Computed values

Crystal & Case & Functional & Remark & Result \\
\hline
chlorinated monoclinic HfO2(-111), with 2.3 terminal Cl and 6.9 bridging Cl per nm² & RuO4 adsorbed, 1.31 nm² cell, gas at 10 Pa & transition-state theory on optB88-vdW//r2SCAN+rVV10 & not checked against measurements; includes the strain of a crowded layer & log10(θ) at adsorption-desorption equilibrium for the intact molecule, 250 °C, reactions ignored -8.1 \\
pristine (100) surface of TiN & MoO2Cl2 adsorbed on a full inhibitor layer of 1,2-ethanedithiol (bound by ethanedithiol → C2H5S2* + ½ H2; 3.4 per nm²), less one molecule per cell,, in-plane cell area 1.78 nm², pressure of the gas 10 Pa & transition-state theory on r2SCAN+rVV10 & not checked against measurements; the reference layer relaxed to a lower form; with estimated vibrations & log10(θ) at adsorption-desorption equilibrium for the intact molecule, 400 °C, reactions ignored 0.0 \\
bare W(110) surface & tetrakis(dimethylamido)hafnium adsorbed on a full inhibitor layer of benzoic acid (bound by PhCOOH → C7H5O2* + ½ H2; 2.0 per nm²), less one molecule per cell,, in-plane cell area 1.48 nm², pressure of the gas 10 Pa & transition-state theory on rev-vdW-DF2//r2SCAN+rVV10 & not checked against measurements; with estimated vibrations & log10(θ) at adsorption-desorption equilibrium for the intact molecule, 250 °C, reactions ignored -2.8 \\
amorphous SiO₂ surface bearing 4.1 OH groups per nm² & tetrakis(dimethylamido)molybdenum adsorbed on a full inhibitor layer of bis(dimethylamino)dimethylsilane (bound by SiMe2(NMe2)2 + H* → SiC4H12N* + C2H7N; 2.1 per nm²), in-plane cell area 1.45 nm², pressure of the gas 10 Pa & transition-state theory on rev-vdW-DF2//r2SCAN+rVV10 & not checked against measurements; one patch of a glass that a learned potential made; the slab has a lower form; with estimated vibrations & log10(θ) at adsorption-desorption equilibrium for the intact molecule, 250 °C, reactions ignored -10.3 \\
bare Ru(0001) surface & TiBr4 adsorbed on a full inhibitor layer of aniline (bound by aniline → C6H6N* + ½ H2; 1.9 per nm²), in-plane cell area 1.57 nm², pressure of the gas 10 Pa & transition-state theory on optB88-vdW//r2SCAN+rVV10 & not checked against measurements; with estimated vibrations & log10(θ) at adsorption-desorption equilibrium for the intact molecule, 400 °C, reactions ignored -3.4 \\
bare Cu(111) surface & HfCl4 adsorbed on a full inhibitor layer of diethyl disulfide (bound by Et2S2 → 2 C2H5S*; 2.7 per nm²), less one molecule per cell,, in-plane cell area 1.48 nm², pressure of the gas 10 Pa & transition-state theory on optB88-vdW//r2SCAN+rVV10 & not checked against measurements; the inhibitors move aside, over an unknown barrier; the reference layer relaxed to a lower form; with estimated vibrations & log10(θ) at adsorption-desorption equilibrium for the intact molecule, 250 °C, reactions ignored 0.0 \\